MACE-MPA-0 (machine-learned potential) predicts that ZrAg6Al (P4/mmm) has a ΔEf of -0.01 eV per atom.
SG4 predicts that Pb4Sb6S13 (P1) (at 0.5 GPa) has a computed lowest direct band-gap energy E_dir of 0.947 eV.
PBEsol predicts that Au4SnSb (P4mm) has an electronic DOS in a window of about ±0.2 eV centered on the Fermi energy of 0.298 states/eV per atom.
LDA predicts that Na3Ba3Sb2Bi (P-62m) has a computed lowest direct band-gap energy E_dir of 0.603 eV.